Computed values

amorphous mixed oxide of indium, gallium and zinc in the atomic proportions 5:1:3, Zn atom (neighbours O at 1.97, 2.04, 2.06 and 2.25 Å; H at 1.66 Å; nearest metal Zn at 2.98 Å; 1.66 Å from the defect) at interstitial H (charge -1; as H on metal; nearest metals Zn at 1.7 Å, Ga at 1.7 Å, Zn at 2.8 Å, Zn at 2.9 Å and Ga at 3.1 Å) by LAK on r²SCAN geometries (remark: such values missed their lab check; a learned potential made the glass; usually not the lowest form at this charge; includes a lasting rearrangement of the glass) => quadrupole coupling C_Q of ⁶⁷Zn -13.9 MHz, field-gradient asymmetry η 0.72
gaseous Sn(NH2)3, name: triamidotin by ωB97M-V//ωB97X-D3(BJ) (remark: not checked against measurements; a structure keeps a stray imaginary mode) => adiabatic ionization energy 6.56 eV
gas-phase electron-impact dissociative ionization e + ReI2 → ReI⁺ + I + 2e by ωB97M-V//ωB97X-D3(BJ) (remark: not checked against measurements) => thermochemical threshold energy at 0 K 10.85 eV
polar orthorhombic (Pca21) Hf0.5Zr0.5O2 with Ce on 6.25% of the cation sites, clamped to the polar phase's (001) plane at +2% biaxial strain, in its own lowest orientation, one quasi-random Hf15Zr15Ce2O64 cell by PBEsol (remark: not checked against measurements) => shortest edge of the pseudocubic cell 4.997 Å, middle edge of the pseudocubic cell 5.162 Å, longest edge of the pseudocubic cell 5.366 Å
monoclinic HfO2, substitutional Mo impurity at the Hf site (Mo_{Hf}), charge 0, spin 1, about C1 symmetry, nucleus: O with 1 Mo at 2.01 Å and 2 Hf at 2.06 to 2.15 Å, 2.01 Å from the atom with the most spin by HSE06 => principal ¹⁷O hyperfine value (smallest in size) -0.47 MHz, principal ¹⁷O hyperfine value (middle in size) 2.80 MHz, principal ¹⁷O hyperfine value (largest in size) -6.56 MHz, core-polarization part of the isotropic ¹⁷O hyperfine coupling 1.64 MHz
low-density a-InGaZnO4 (ρ = 4.75 g/cm³), O atom (neighbours Ga at 1.85 Å (which has 3 O), In at 2.05 Å (5 O), In at 2.14 Å (5 O); 5.68 Å from the defect) at an O vacancy holding one H (charge 0; as H on metal; the missing O was bonded to 1 Ga and 3 Zn; nearest metals Ga at 1.6 Å, Zn at 1.8 Å, Zn at 2.2 Å, Zn at 3.7 Å and Zn at 3.8 Å) by HSE06 on r²SCAN geometries (remark: a learned potential made the glass; this form is never the stable one in HSE06) => net s spin on the atom (in its PAW sphere) 0.007 electrons, net p spin on the atom (in its PAW sphere) 0.044 electrons
alpha-quartz SiO2 [P3221], vacancy of O next to a vacancy of O, charge +2, atom: O with 3 Si at 1.77 to 1.81 Å, 1.8 Å from the defect by r²SCAN ΔSCF (remark: such values missed their lab check) => final-state (screening) part of the O 1s shift (relative to the perfect crystal) -0.37 eV
Ni in place of Al at the NiAl(110) / TaN(0001) (WC-type, Ta-terminated) coincidence interface, substituting on the most open Al site, one antisite atom per 1.51 nm², matched at 13:20 surface cells, rotated by 16.1°, TaN strained by 1.5% and -0.6% by r2SCAN (remark: not checked against measurements; an idealized interface, with no sites tried inside the TaN) => segregation energy from a substitutional site in bulk NiAl (negative if bound) -0.35 eV
m-ZrO2(-111) hydroxylated with 4.5 bridging OH nm⁻², bis(ethylcyclopentadienyl)ruthenium adsorbed on a full inhibitor layer of ethanol (bound by EtOH + OH* → C2H5O* + H2O; 4.5 per nm²), less one molecule per cell,, 1.33 nm² cell by transition-state theory on r²SCAN+rVV10 (remark: not checked against measurements; with estimated vibrations) => Arrhenius activation energy of molecular desorption (250 °C) 0.79 eV, log10 of the prefactor of molecular desorption in s⁻¹ (250 °C) 18.2, log10 of the rate constant of molecular desorption in s⁻¹ (150 °C) 8.8, log10 of the rate constant of molecular desorption in s⁻¹ (250 °C) 10.6, log10 of the rate constant of molecular desorption in s⁻¹ (350 °C) 11.8
a Si dangling bond (backed by two Si and one O) near the interface of HfO2/SiO2 on Si(001), 0.5 Å into the Si from interface 4, the lower (001) face of Si against SiO2, total charge 0, reaction: Si-H + H2S → Si-SH + H2 by r2SCAN (remark: one path at one site in one model; not checked against measurements) => energy of the initial state relative to the neutral passivated site alone and H2S in the gas -0.51 eV, energy of the transition state relative to the neutral passivated site alone and H2S in the gas 1.06 eV
gaseous Ti(SiMe3)Cl3, name: trichloro(trimethylsilyl)titanium by r²SCAN-D4//ωB97X-D3(BJ) (remark: not checked against measurements) => vertical ionization energy 8.27 eV, adiabatic ionization energy (the cation is rearranged) 7.02 eV, vertical electron affinity 1.45 eV, adiabatic electron affinity 2.08 eV, anion vertical detachment energy 2.38 eV
β-Si3N4 [P63/m], Ge on Si's site next to interstitial H, charge +1 by r2SCAN => Bader charge of N (one atom 1.1 Å from the defect's centre) -1.95 e, Bader charge of N (one atom 1.9 Å from the defect's centre) -2.09 e, Bader charge of N (one atom 2.3 Å from the defect's centre) -2.10 e, Bader charge of N (one atom 2.4 Å from the defect's centre) -2.29 e, Bader charge of Si (mean over 3 atoms 2.5 Å from the defect's centre) 3.10 e, Bader charge of N (one atom 2.7 Å from the defect's centre) -2.08 e
4-atom Ta cluster on the bare (001) surface of tetragonal, β-Mo2N-type W2N, unreacted with the surface by PBEsol (remark: the same calculation in r2SCAN+rVV10 missed its lab check; rests on an intact structure that is metastable against reacting with the surface; the surface is metastable, as it has a lower form) => energy of the heaped or upright form less the flat-lying form 2.83 eV
amorphous TiO2 with 4.1 OH per nm², tetrakis(dimethylamido)titanium adsorbed on a full inhibitor layer of bis(dimethylamino)dimethylsilane (bound by SiMe2(NMe2)2 + H* → SiC4H12N* + C2H7N; 2.0 per nm²), less one molecule per cell,, 1.46 nm² cell by optB88-vdW//r²SCAN+rVV10 (remark: not checked against measurements; one patch of a glass that a learned potential made) => molecular adsorption energy (negative if bound) -1.72 eV
initially bare Ir(100), after adsorbing 0.9 H per nm², 1.18 nm² cell by RPBE//r²SCAN+rVV10 (remark: r2SCAN+rVV10 missed its lab check on level shifts) => work function 5.40 eV, change in work function from the unmodified surface 0.00 eV
B2 MgRh by TASK (remark: not checked against measurements) => Fermi surface area summed over both spins 39.6 Å⁻², mean Fermi velocity 8.89 ×10⁵ m/s, density of states at the Fermi level 0.415 states/(eV atom)